Calculated properties

AlB3C3 [Pnma]; r²SCAN; bulk modulus: 178 GPa
MnCoSe3 [Pmn21]; r²SCAN+rVV10 (remark: the magnetic order is undecided); largest atomic moment: 4.23 μB; magnetisation: 0.00 T; size of the spin polarisation at Fermi level: 0.00 %; lead of parallel spins over the best other order: -109 meV per magnetic atom
C5H5N3S3 [C2/c], (10-1) surface; r²SCAN+rVV10; surface energy: 0.1 J/m2
BiAlV3 [R3m]; r²SCAN+rVV10 (remark: the magnetic order is undecided); largest atomic moment: 2.00 μB; magnetisation: 0.05 T; size of the spin polarisation at Fermi level: 59 %
Bi [I-43d]; r²SCAN+rVV10; energy of formation: 0.2 eV/atom
Nb3V2Mn7 [P4/mmm]; r²SCAN; net moment: 0.0 μB/atom
Ru2ScGe [Fm-3m]; r²SCAN; shear modulus: 82.1 GPa; Young's modulus: 217 GPa
AlSrO2F [C2221]; r²SCAN; computed band gap: 4.7 eV
Mn2GaGe [P4/mmm]; r²SCAN; largest atomic moment: 3.71 μB; magnetisation: 0.00 T; size of the spin polarisation at Fermi level: 0.00 %; lead of parallel spins over the best other order: -133 meV per magnetic atom
SrI2 [Pnma]; the RPA on a second structure type (on r²SCAN's orbitals); relative energy of the rutile form by the RPA: 34 meV per atom; absolute RPA energy difference from the rutile form: 34 meV per atom
In5C3 [C2]; r²SCAN; density: 6.13 g/cm³; cohesive energy: 4.33 eV/atom; states at Fermi level: 0.28 per eV per atom
MgGeP2 [Pna21]; r²SCAN; volume: 22 Å³/atom
TcCaSiO5 [C2/c]; r²SCAN; volume: 12 Å³/atom
Mo3BN5 [P-1]; r²SCAN; largest atomic moment: 0.84 μB; magnetisation: 0.00 T; size of the spin polarisation at Fermi level: 0.00 %; lead of parallel spins over the best other order: -99 meV per magnetic atom
Cu3SiO5 [Cmc21]; r²SCAN; net moment: 0.0 μB/atom
CoK2O3 [P21/m]; HSE06; computed band gap: 3.1 eV
RhLiNa2H4 [Cmcm]; the RPA on a reaction (on r²SCAN's orbitals); energy to give off H2 by the RPA: 1.11 eV per molecule
Rh6TaSb [Pmmn]; r²SCAN; volume: 15 Å³/atom
Ti5HfC6 [C2/m], (10-1) facet; r²SCAN; surface energy: 1.8 J/m2
VScYO4 [Pnma]; r²SCAN+U; density: 5.15 g/cm³; energy above competing phases: 64 meV/atom
PbTl5Si3 [P-3m1]; r²SCAN; volume: 28 Å³/atom
BaGeO2(SO4) [P-1]; r²SCAN; computed least direct gap: 3.84 eV
Cd2AsSe4F [P21/m]; r²SCAN+rVV10; volume: 26 Å³/atom
Al5Au3Mg [Imm2], temperature: 1250, phases: both; r²SCAN (remark: with its light atoms made heavier); mean diffusion coefficient of the melt's atoms at 1250 K, by ab initio dynamics: 3.3 10⁻⁵ cm²/s